Simulation summary

C<sub>6</sub>H<sub>4</sub>Cl<sub>3</sub>CsN<sub>2</sub>O<sub>3</sub> (001) surface [P2<sub>1</sub>/m], top layer Cl (out of HCl), then Cl, C, C, H (out of HCl) and N, from the bulk band edges | HSE06 | ionisation energy: 6.50 eV